Compound; Symmetry; Case; Theory; PBEsol band gap [eV]
YPt2Pb; P63/mmc; compare: mixture; GGA-PBEsol; 0.00